Simulation summary

Calculations on an antiparallel bilayer of SnSe2 sliding from AbC AcB to AbC BaC stacking (under a vertical pressure of 8 GPa, sites lettered from the bottom, anions in capitals) with r2SCAN+rVV10 (remark: not checked against measurements) yield a 2D elastic tensor component C11 of one layer of 70.6 N/m and a 2D elastic tensor component C12 of one layer of 17.3 N/m. With DFT (LDA), we obtain for a parallel-oriented WS2 bilayer during a lateral shift of its top layer from AbA BcB to AbA CaC stacking (under 1 GPa of vertical compressive stress, atomic planes lettered upward, capitals mark anions) (remark: not checked against measurements) a 2D elastic tensor component C11 of one layer of 158.4 N/m and a 2D elastic tensor component C12 of one layer of 32.1 N/m. With DFT (LDA), we obtain for an antiparallel-stacked PtS2 bilayer (interlayer sliding, AbC AcB → AbC BaC) (under 8 GPa of vertical compressive stress, atomic planes lettered upward, capitals mark anions) (remark: not checked against measurements) a 2D elastic tensor component C11 of one layer of 89.9 N/m and a 2D elastic tensor component C12 of one layer of 24.9 N/m. With optB86b-vdW, we obtain for 2L α-In2Se3 (tetrahedral sides inward, AcBbA/BcCaB → AcBbA/CaAbC sliding) (εxx = εyy = -2%, atomic planes listed from the bottom, A/B/C for anions and a/b/c for cations) (remark: not checked against measurements) a 2D elastic tensor component C11 of one layer of 74.8 N/m and a 2D elastic tensor component C12 of one layer of 33.3 N/m.